Computed values

InGa2Te4 [I-42m] by DFT (r2SCAN) → formation energy -0.33 eV per atom
Co3NiB4 [Cm] by MACE-MPA-0 (machine-learned potential) → formation energy -0.31 eV per atom
rhombohedral Mo₃Si₅C₈ [R3m, rhombohedral] by hybrid DFT (HSE06) → formation energy 0.18 eV per atom
scheelite-type CaMoO4 [I41/a] by revTPSS (remark: doubtful: it includes the strain energy of another functional's geometry) → formation energy -2.48 eV per atom; vs experiment: formation enthalpy = -1541.4 kJ/mol, or -2.6626 eV/atom (single crystal, 298 K)
monoclinic GaAgS₂O₈ [C2/m, monoclinic] by DFT (PBEsol) → formation energy -1.39 eV per atom
cubic lead fluoride PbF₃ [Fm-3m, cubic] by DFT (r2SCAN) → formation energy -2.28 eV per atom
monoclinic Sc₃AsTe₂ [C2/c, monoclinic] by DFT (r2SCAN) → formation energy -1.44 eV per atom
trigonal Al₃Y₉SO₂ [P-3m1, trigonal] by hybrid DFT (HSE06) → formation energy -1.24 eV per atom
rhombohedral ordered Ga₀.₈Al₀.₂P₀.₂Sb₀.₈ [R3m, rhombohedral] by r2SCAN+SOC (remark: doubtful: it includes the strain energy of another functional's geometry) → formation energy -0.25 eV per atom
monoclinic calcium magnesium lanthanum sulfide CaMgLa₄S₆ [P2/m, monoclinic] by PET-OMat-S (machine-learned potential) → formation energy -1.99 eV per atom
ZrTaNi4 [F-43m] by DFT (r2SCAN) → formation energy -0.27 eV per atom
monoclinic ZnCu₂SiSe₂Te₂ [C2, monoclinic] by MACE-MPA-0 (machine-learned potential) → formation energy -0.29 eV per atom
tetragonal intermetallic La₂Pt₂Mg [P4/mbm, tetragonal] by PET-OMAD-S (machine-learned potential) → formation energy -0.99 eV per atom
orthorhombic PbCs₂BrI₃ [Immm, orthorhombic] by MACE-MPA-0 (machine-learned potential) → formation energy -1.40 eV per atom
ScMo2AlIn3 [Fmm2] by hybrid DFT (HSE06) → formation energy -0.05 eV per atom
hexagonal iridium rhodium zinc silicide IrRhZn₄Si₂ [P-6m2, hexagonal] by DFT (r2SCAN) → formation energy -0.44 eV per atom
CdBiO3 [R3] by DFT (PBEsol) → formation energy -1.06 eV per atom
SrAuP [Immm] by DFT (r2SCAN) → formation energy -0.97 eV per atom
Sc6ZnSe5 [C2/m] by DFT (r2SCAN) → formation energy -1.60 eV per atom
orthorhombic Ti₂Ca₂SO₅ [Fmm2, orthorhombic] by DFT (r2SCAN) → formation energy -3.15 eV per atom
cubic lutetium copper oxide LuCu₆O₈ [Fm-3m, cubic] by SevenNet-0 (machine-learned potential) → formation energy -1.13 eV per atom
monoclinic ReMoS₃Te [Pm, monoclinic], isolated sheet, 1 layer by DFT (r2SCAN) (remark: doubtful: it includes the strain energy of another functional's geometry) → formation energy -0.48 eV per atom
monoclinic palladium zirconium tungsten selenide PdZrWSe₆ [Cm, monoclinic], isolated sheet, 1 layer by HSE06+D3(BJ) (remark: doubtful: it includes the strain energy of another functional's geometry) → formation energy -0.53 eV per atom
tetragonal TaCs₂Cl₄I₂ [I4/mmm, tetragonal] by MACE-MPA-0 (machine-learned potential) → formation energy -1.58 eV per atom